Simulation summary

the aqueous cleavage of the In-Sb bond of In(OH)2(H2O)-SbH2 (a cluster model of InSb) by HCl, 3 further explicit waters, etchant at 1 mol/L, its parts already together, a path on which the metal first binds the new group by r²SCAN-D4/SMD//B3LYP-D4 (remark: this method missed its lab check; the vibrations don't confirm a saddle; includes the metal's uptake of water; the metal may hold too few waters) → free energy of the third transition state (In-Sb bond breaking) with respect to the isolated reactants at 25 °C 8.9 kJ/mol
aqueous cleavage of the Si-N bond of Si(SiH3)2(NH2)-NHSiH3 (a cluster model of silicon-rich nitride) by F⁻, 3 further explicit waters, etchant at 1 mol/L, associative path by r²SCAN-D4/SMD//B3LYP-D4 (remark: this method missed its lab check; no saddle was found, so a constrained structure stands in for it) → free energy of the third transition state (Si-N bond breaking) with respect to the isolated reactants at 25 °C 70.7 kJ/mol
the aqueous cleavage of the Si-O bond of Si(C6H5)(OH)2-OSiH3 (a cluster model of a low-k film or a silane's monolayer) by water, 3 further explicit waters, in pure water, associative path by ωB97M-V/SMD//B3LYP-D4 (remark: this method missed its lab check; in ωB97M-V/SMD it lies below a neighboring minimum, so is no barrier from that side) → Gibbs free energy of TS3 (Si-O bond cleavage and H transfer) relative to the separated reactants at 25 °C 80.2 kJ/mol
Si-O bond-breaking step in wet etching of Ti silicate by aqueous H3PO4 (cluster model SiF3-OTi(OH)3), 3 further explicit waters, etchant at 1 mol/L, associative path by LC-ωPBE-D3(BJ)/SMD//B3LYP-D4 (remark: this method missed its lab check; the vibrations don't confirm a saddle; includes the metal's uptake of water; the metal may hold too few waters; forms with a further bridge, which can be much lower, were left out) → free energy of the third transition state (Si-O bond breaking) with respect to the isolated reactants at 25 °C 40.8 kJ/mol
the aqueous cleavage of the Ge-Ge bond of Ge(OGeH3)2(GeH3)-GeH3 (a cluster model of germanium under its native oxide) by HF2⁻, 3 further explicit waters, etchant at 1 mol/L, direct path with no adduct by LC-ωPBE-D3(BJ)/SMD//B3LYP-D4 (remark: this method missed its lab check; in ωB97M-V/SMD it lies below a neighboring minimum, so is no barrier from that side) → ΔG‡ for H transfer via TS3 measured from the separated reactants at 25 °C 123.2 kJ/mol
Si–N bond cleavage in Si(CH2SiH3)(OH)2-NHSiH3 (a cluster model of SiCN) by aqueous F⁻ in the presence of NH4⁺, 3 further explicit waters, etchant at 1 mol/L, its parts already together, associative path by r²SCAN-D4/SMD//B3LYP-D4 (remark: this method missed its lab check; in ωB97M-V/SMD it lies below a neighboring minimum, so is no barrier from that side) → ΔG‡ for H transfer via TS3 measured from the separated reactants at 25 °C 22.3 kJ/mol, Gibbs free energy of the fourth transition state (Si-N bond cleavage) relative to the separated reactants at 25 °C 27.9 kJ/mol
aqueous cleavage of the Si-O bond of Si(OH)2-O in the ring Si(OH)2O(SiH2O)4 (a cluster model of SiO2) by two HF, 3 further explicit waters, etchant at 1 mol/L, its parts already together, associative path by r²SCAN-D4/SMD//B3LYP-D4 (remark: this method missed its lab check; in ωB97M-V/SMD it lies below a neighboring minimum, so is no barrier from that side; a structure keeps a stray imaginary mode) → free energy of the third transition state (Si-O bond breaking) with respect to the isolated reactants at 25 °C 36.5 kJ/mol
HF2⁻ attack on a Si(OSiH3)F2-OSiH3 cluster representing SiO2 with Si–O bond rupture in aqueous medium, 6 further explicit waters, etchant at 1 mol/L, associative path by LC-ωPBE-D3(BJ)/SMD//B3LYP-D4 (remark: this method missed its lab check; in ωB97M-V/SMD it lies below a neighboring minimum, so is no barrier from that side) → ΔG‡ for H transfer via TS3 measured from the separated reactants at 25 °C -0.8 kJ/mol
Si-Ge bond-breaking step in wet etching of SiGe (modeled by the Si(GeH3)(OH)2-GeH3 cluster) by liquid water, 6 further explicit waters, in pure water, associative path by ωB97M-V/SMD//B3LYP-D4 (remark: this method missed its lab check; in ωB97M-V/SMD it lies below a neighboring minimum, so is no barrier from that side) → ΔG‡ for H transfer via TS3 measured from the separated reactants at 25 °C 36.6 kJ/mol
H3PO4-assisted Si-O hydrolysis step in aqueous etching of SiO2 (modeled by the SiF3-OSi(OSiH3)3 cluster), 3 further explicit waters, etchant at 1 mol/L, associative path by ωB97M-V/SMD//B3LYP-D4 (remark: this method missed its lab check; in ωB97M-V/SMD it lies below a neighboring minimum, so is no barrier from that side) → ΔG(TS3, 2 H transfers) vs. separated reactants at 25 °C 23.7 kJ/mol
Si-N bond breaking by H2O (aqueous, Si3N4 cluster model SiF3-NHSiH3), 1 further explicit water, in pure water, associative path by ωB97M-V/C-PCM//B3LYP-D4 (remark: this method missed its lab check; no saddle was found, so a constrained structure stands in for it) → free energy of the third transition state (Si-N bond breaking) with respect to the isolated reactants at 25 °C -10.4 kJ/mol
aqueous-phase acidic hydrolysis of the silicon–nitrogen bond by H3O⁺ in silicon nitride modeled as the Si(NH2)2(OH)-NHSiH3 cluster, 2 further explicit waters, etchant at 1 mol/L, associative path by ωB97M-V/SMD//B3LYP-D4 (remark: this method missed its lab check; in ωB97M-V/SMD it lies below a neighboring minimum, so is no barrier from that side) → ΔG(isolated reactants → TS3) at 25 °C with the Si-O bond forming in TS3 -45.1 kJ/mol
NH2O⁻ attack in aqueous solution that breaks the Si–Si bond of SiF2-Si on a (100)-type edge of a ten-atom silicon cage passivated with hydrogen, 3 further explicit waters, etchant at 1 mol/L, associative path by ωB97M-V/SMD//B3LYP-D4 (remark: this method missed its lab check; in ωB97M-V/SMD it lies below a neighboring minimum, so is no barrier from that side) → ΔG‡ for H transfer via TS3 measured from the separated reactants at 25 °C -32.6 kJ/mol
HF2⁻ attack on a GeH2F-SiH3 cluster representing SiGe with Ge–Si bond rupture in aqueous medium, 3 further explicit waters, etchant at 1 mol/L, associative path by LC-ωPBE-D3(BJ)/SMD//B3LYP-D4 (remark: this method missed its lab check; in ωB97M-V/SMD it lies below a neighboring minimum, so is no barrier from that side) → ΔG‡(TS3) relative to separated reactants (Ge–F formation + 2 H transfers, 25 °C) 161.4 kJ/mol
HF/H3PO4 cleavage of the Si-O bond in Si(OH)F2-OH in water, 3 further explicit waters, etchant at 1 mol/L, its parts already together, associative path by LC-ωPBE-D3(BJ)/SMD//B3LYP-D4 (remark: this method missed its lab check; a structure keeps a stray imaginary mode) → free energy of the third transition state (Si-O bond breaking) with respect to the isolated reactants at 25 °C 28.5 kJ/mol
two-HF pathway for Si–N cleavage of the silicon nitride model cluster Si(OH)F2-NHSiH3 in water, 3 further explicit waters, etchant at 1 mol/L, its parts already together, associative path by PBE0-D3(BJ)/SMD//B3LYP-D4 (remark: this method missed its lab check; no saddle was found, so a constrained structure stands in for it) → free energy of the third transition state (Si-N bond breaking) with respect to the isolated reactants at 25 °C 0.4 kJ/mol
the aqueous cleavage of the Si-Si bond of SiF3-SiH2PH2 (a cluster model of phosphorus-doped silicon) by OH⁻, 3 further explicit waters, etchant at 1 mol/L, associative path by ωB97M-V/SMD//B3LYP-D4 (remark: this method missed its lab check; in ωB97M-V/SMD it lies below a neighboring minimum, so is no barrier from that side) → ΔG(TS3, 2 H transfers) vs. separated reactants at 25 °C -15.8 kJ/mol
NH3-promoted aqueous hydrolysis of the Si-Si bond of Si(SiH3)2F-SiH3 (Si cluster model), 3 further explicit waters, etchant at 1 mol/L, associative path by ωB97M-V/SMD//B3LYP-D4 (remark: this method missed its lab check; in ωB97M-V/SMD it lies below a neighboring minimum, so is no barrier from that side) → ΔG‡ for H transfer via TS3 measured from the separated reactants at 25 °C 42.7 kJ/mol
aqueous-phase Si-N cleavage by HF + HCl in Si(NHSiH3)F2-NHSiH3 (SiN cluster model), 3 further explicit waters, etchant at 1 mol/L, its parts already together, associative path by LC-ωPBE-D3(BJ)/SMD//B3LYP-D4 (remark: this method missed its lab check) → ΔG(isolated reactants → TS3) at 25 °C with the Si-O bond forming in TS3 -5.0 kJ/mol, Gibbs free energy of the fourth intermediate (adduct) relative to the separated reactants at 25 °C -77.4 kJ/mol, ΔG(TS4) vs. separated reactants (H transfer, 25 °C) -65.6 kJ/mol, Gibbs energy change from the separated reactants to the fifth intermediate (adduct) at 25 °C -65.6 kJ/mol, G_rel of the 5th TS (Si-N bond scission, T = 25 °C, referenced to separated reactants) -16.3 kJ/mol, relative free energy of the product complex (PC) at 25 °C, with the sum of the isolated reactants set to zero -73.2 kJ/mol
aqueous reaction between the OH⁻ anion and SiH(SiH3)F-H (a cluster analogue of silicon) that breaks the Si–H bond, 3 further explicit waters, etchant at 1 mol/L, associative path by LC-ωPBE-D3(BJ)/SMD//B3LYP-D4 (remark: this method missed its lab check; in ωB97M-V/SMD it lies below a neighboring minimum, so is no barrier from that side) → ΔG‡ for H transfer via TS3 measured from the separated reactants at 25 °C 21.8 kJ/mol
Si–N bond cleavage in Si(NHSiH3)(OH)2-NHSiH3 (a silicon nitride cluster model) by OH⁻ with N(CH3)4⁺ in aqueous solution, 3 further explicit waters, etchant at 1 mol/L, its parts already together, associative path by ωB97M-V/SMD//B3LYP-D4 (remark: this method missed its lab check; in ωB97M-V/SMD it lies below a neighboring minimum, so is no barrier from that side) → Gibbs free energy of TS3 (Si-N bond cleavage and H transfer) relative to the separated reactants at 25 °C 28.8 kJ/mol
HCl attack on an Al(OH)2(H2O)-PH2 cluster representing AlP with Al–P bond rupture in aqueous medium, 3 further explicit waters, etchant at 1 mol/L, its parts already together, a path on which the metal first binds the new group by LC-ωPBE-D3(BJ)/SMD//B3LYP-D4 (remark: this method missed its lab check; in ωB97M-V/SMD it lies below a neighboring minimum, so is no barrier from that side; includes the metal's uptake of water; the metal may hold too few waters) → free energy of the third transition state (Al-P bond breaking) with respect to the isolated reactants at 25 °C -75.6 kJ/mol
HF attack on a SiF3-OSi(OH)3 cluster representing SiO2 with Si–O bond rupture in aqueous medium, 1 further explicit water, etchant at 1 mol/L, associative path by ωB97M-V/SMD//B3LYP-D4 (remark: this method missed its lab check; no saddle was found, so a constrained structure stands in for it) → free energy of the third transition state (Si-O bond breaking) with respect to the isolated reactants at 25 °C 36.9 kJ/mol
aqueous-phase Si–N bond cleavage by H2O, aided by NH3, in the SiO_xN_y model cluster Si(OSiH3)2(NH2)-NHSiH3, 3 further explicit waters, etchant at 1 mol/L, associative path by ωB97M-V/SMD//B3LYP-D4 (remark: this method missed its lab check; in ωB97M-V/SMD it lies below a neighboring minimum, so is no barrier from that side) → ΔG‡ for H transfer via TS3 measured from the separated reactants at 25 °C 9.8 kJ/mol